Simulation summary

With r²SCAN, we obtain for silicon ditelluride (P21/c) a shear modulus G of 9 GPa and a Young's modulus E of 23 GPa.